Computed values

- Cl at the Σ3 (112)[1-10] symmetric tilt grain boundary in fcc Ir, 1.38 solute atoms per nm²: RPBE (remark: the same calculation in r2SCAN missed its lab check) E_seg at the most stable site (reference: most stable site in bulk Ir, negative = bound) -1.57 eV